First-principles data

crystal  space group  case  method  mean outward shift of the defect site's first shell of neighbours [Å]  largest shift of a host atom [Å]
chalcopyrite MgSiAs2  I-42d  neutral Mg-on-Si antisite, 32-atom cell  r2SCAN meta-GGA  0.200  0.209
ordered Ga0.75Al0.25As  P1, no. 1  neutral vacancy on the As sublattice (site 4 of 4), +1% biaxial strain in the (001) plane (cubic {311}), 32-atom supercell  DFT (PBEsol)  -0.236  0.574
Ge1 Mg1 O3  P1, no. 1  neutral vacancy on the O sublattice (site 3 of 6), 30 atoms per supercell  DFT (PBE)  -0.029  0.302
C1 Ge3  P-4m2, no. 115  neutral C on the Ge site (next to 4 Ge), 32 atoms per supercell  DFT (PBE)  -0.310  0.314
InGaAs2  P3m1  neutral As vacancy (site 3 of 6), 48-atom cell  r2SCAN meta-GGA  -0.166  0.882
Pd2 Si1  P31m, no. 157  neutral vacancy on the Si sublattice (site 1 of 2), 27 atoms per supercell  DFT (PBE)  0.063  0.232
C4 Ti7 W1  R3m, no. 160  neutral vacancy on the C sublattice (next to 5 Ti and 1 W), 24 atoms per supercell  r2SCAN meta-GGA  0.013  0.114
Al5 Cu1 Mo1 W1  Cmmm, no. 65  neutral vacancy on the Cu sublattice, biaxial ε_∥ = +1.5%, (110) plane in the ordered lattice's basis, cell size 32 atoms  DFT (PBE)  -0.019  0.025
TaSiC2  P3m1  neutral C-on-Si antisite, 36-atom cell  DFT (PBE)  -0.254  0.565
Cl8 Li2 Mn1 Na4  I4/mmm, no. 139  neutral Li on the Na site, 30 atoms per supercell  DFT (PBE)  -0.106  0.120
Hf2ZrSe6  P-3m1  neutral Zr vacancy, 36-atom cell  PBE+D3(BJ)  -0.099  0.115
cubic Co3O4  -  neutral vacancy on the Co sublattice (6-fold site), 28 atoms per supercell  DFT (PBEsol)  0.160  0.199